DFT results

- P-421m BaTe3(001) on P4/nmm BaHfN2(001): r²SCAN+rVV10 with HSE06 band edges valence offset (film less substrate) -0.931 eV, conduction offset (film less substrate) -1.69 eV
- Fm-3m Rb2TeCl6(110) on I-42d CuGaS2(110): r²SCAN+rVV10 with HSE06 band edges valence offset (film less substrate) -1.98 eV, conduction offset (film less substrate) -1.08 eV
- Fm-3m MgSe(100) on C2/m Gd3BiO3(100): r²SCAN+rVV10 with HSE06 band edges (remark: 4f levels left out) valence offset (film less substrate) -2.83 eV, conduction offset (film less substrate) -0.916 eV
- cubic SrTiO₃(110) with a fluorite CaF₂(110) overlayer: r²SCAN+rVV10 with HSE06 band edges valence offset (film less substrate) -3.03 eV, conduction offset (film less substrate) 3.12 eV